Calculated properties

* rhombohedral calcium zirconium lead oxide (Ca<sub>2</sub>ZrPbO<sub>6</sub>) [R3]: SevenNet-l3i5 (machine-learned potential) mean atomic volume 14.2 A^3/atom
* rhombohedral Cd<sub>3</sub>ZnS<sub>3</sub>Te [R3m]: DFT (PBEsol) bulk modulus B<sub>0</sub> 58 GPa
* SrInAlTe4 [P4/nbm], (100) surface, 12.4 Å film: r2SCAN meta-GGA ionization energy 5.78 eV
* monoclinic Ga<sub>4</sub>N<sub>2</sub>PAs [Cm], (010) face, 7.1-Å-thick slab: DFT (PBEsol) electron affinity χ 4.34 eV
* orthorhombic Co<sub>2</sub>Pt<sub>2</sub>Cu intermetallic [Imm2], (110) face, 4.3-Å-thick slab: HISS (remark: doubtful: the run may have ended in a false, metastable or unconverged electronic or spin state) density of electronic states g(E) within roughly 0.2 eV on either side of the Fermi level 0.209 states/eV per atom, spin polarization around the Fermi energy 45.49 %, max. atomic spin moment m<sub>s</sub> 2.366 μ_B
* monoclinic TaTi<sub>3</sub>Mo<sub>5</sub> intermetallic [Cm]: PET-OMat-S (machine-learned potential) mean atomic volume 16.2 A^3/atom
* orthorhombic In<sub>7</sub>P<sub>3</sub>As<sub>3</sub>Sb [Imm2]: r²SCAN0 calculated widest band gap in the vicinity of the Fermi level 1.218 eV, calculated occupied-unoccupied gap 1.218 eV
* SiBiTe<sub>3</sub>, freestanding sheet: r²SCAN+rVV10 electron affinity χ 3.90 eV
* tetragonal sodium tantalum nitride (NaTaN<sub>2</sub>) [I-42d]: HISS CBM effective mass 0.73 mₑ
* orthorhombic Pb<sub>3</sub>CdSeTe<sub>3</sub> [Amm2]: optB88-vdW calculated occupied-unoccupied gap 0.000 eV
* orthorhombic AgAl<sub>3</sub> intermetallic [Pmmn], (010) face, 6.0-Å-thick slab: r2SCAN meta-GGA mean nearest-neighbour (NN) spacing 2.741 Å, geometric slab thickness excluding atomic radii 4.060 Å, shortest nearest-neighbor distance 2.691 Å
* monoclinic indium gallium aluminum antimonide (In<sub>3</sub>Ga<sub>2</sub>AlSb<sub>6</sub>) [P2], O<sub>i</sub><sup>0</sup>, calculated in a cell of 24 atoms: DFT (PBEsol) calculated occupied-unoccupied gap 0.033 eV